Calculated properties

Task: estimate the PBEsol result for I replacing Te in rhombohedral La<sub>2</sub>PTe (R-3m, rhombohedral) (substituted fraction x = 1/7).
Answer: D(E) averaged from about 0.4 eV below to about 0.4 eV above E<sub>F</sub> 0.427 states/eV per atom

Q: What does r2SCAN give for a neutral Au-on-Ga antisite in tetragonal Ba<sub>5</sub>Au<sub>2</sub>Ga (I4/mcm, tetragonal) (32 atoms per supercell)?
A: The D(E) averaged from about 0.4 eV below to about 0.4 eV above E<sub>F</sub> is 0.965 states/eV per atom.

Q: What does rev-vdW-DF2 give for Au replacing Co in cubic VCo<sub>3</sub> (Pm-3m, cubic) (substituted fraction x = 1/24)?
A: The D(E) averaged from about 0.4 eV below to about 0.4 eV above E<sub>F</sub> is 0.999 states/eV per atom.

Task: estimate the OFR2 result for Ba replacing Sr in rhombohedral SrIrRh<sub>2</sub>Ga<sub>4</sub> (R-3m, rhombohedral) (substituted fraction x = 1/4).
Answer: D(E) averaged from about 0.4 eV below to about 0.4 eV above E<sub>F</sub> 0.406 states/eV per atom

Q: What does r²SCAN+rVV10 give for a neutral interstitial H atom in rhombohedral WCr<sub>7</sub> (R-3m, rhombohedral) (32 atoms per supercell) (remark: doubtful)?
A: The D(E) averaged from about 0.4 eV below to about 0.4 eV above E<sub>F</sub> is 0.255 states/eV per atom, the total magnetic moment per cell is 0.029 μ_B and the highest spin magnetic moment among all atomic sites is 2.014 μ_B.

Q: What does LDA give for the neutral Sr self-interstitial in rhombohedral SrCa<sub>8</sub>Pd<sub>6</sub> (R-3, rhombohedral) (30 atoms per supercell)?
A: The D(E) averaged from about 0.4 eV below to about 0.4 eV above E<sub>F</sub> is 0.455 states/eV per atom.

Q: What does PBEsol give for Hf substituting for Yb in YbAu2 (I4/mmm) (1 in 9)?
A: The D(E) averaged from about 0.4 eV below to about 0.4 eV above E<sub>F</sub> is 4.773 states/eV per atom.

Q: What does vdW-DF-C09 give for Co replacing Fe (site 4 of 6) in tetragonal MnFe<sub>6</sub>Pt<sub>3</sub>Ni<sub>4</sub> (P4mm, tetragonal) (16.7% Co-doped)?
A: The D(E) averaged from about 0.4 eV below to about 0.4 eV above E<sub>F</sub> is 0.970 states/eV per atom, the spin polarisation near the Fermi level is -42.41 %, the total magnetic moment per cell is 22.41 μ_B and the highest spin magnetic moment among all atomic sites is 3.129 μ_B.

Q: What does HSE06 give for Fe replacing vanadium in A15 V<sub>3</sub>Co (substituted fraction x = 1/24) (remark: doubtful: the average over energy may be far from the value at the Fermi level itself, and can even change the other way)?
A: The D(E) averaged from about 0.4 eV below to about 0.4 eV above E<sub>F</sub> is 0.579 states/eV per atom.

Q: What does BEEF-vdW give for a neutral missing Hf atom (site 2 of 2) in trigonal Hf<sub>2</sub>TiC<sub>3</sub> (P-3m1, trigonal) (48 atoms per supercell)?
A: The D(E) averaged from about 0.4 eV below to about 0.4 eV above E<sub>F</sub> is 0.262 states/eV per atom.

Task: estimate the r²SCAN+SOC result for Ti15BiGa8N8 (P3m1).
Answer: D(E) averaged from about 0.4 eV below to about 0.4 eV above E<sub>F</sub> 0.455 states/eV per atom

Q: What does r2SCAN give for a neutral Ge interstitial in Ba2CuGa3Ge4 (P-4m2) (30-atom cell)?
A: The D(E) averaged from about 0.4 eV below to about 0.4 eV above E<sub>F</sub> is 0.286 states/eV per atom.

Task: estimate the BEEF-vdW result for Zr2Si (I4/mcm).
Answer: D(E) averaged from about 0.4 eV below to about 0.4 eV above E<sub>F</sub> 0.612 states/eV per atom

Q: What does SOGGA11 give for Ba replacing La (12-fold site) in monoclinic La<sub>3</sub>PdCu<sub>3</sub> (C2, monoclinic) (substituted fraction x = 1/15)?
A: The D(E) averaged from about 0.4 eV below to about 0.4 eV above E<sub>F</sub> is 0.846 states/eV per atom.

Task: estimate the HSE06 result for a neutral C interstitial in Sn2Ge3C (Cm) (30-atom cell).
Answer: D(E) averaged from about 0.4 eV below to about 0.4 eV above E<sub>F</sub> 0.095 states/eV per atom

Q: What does r2SCAN give for orthorhombic La<sub>2</sub>ScZn<sub>3</sub>Ga<sub>4</sub> (C222, orthorhombic)?
A: The D(E) averaged from about 0.4 eV below to about 0.4 eV above E<sub>F</sub> is 0.374 states/eV per atom.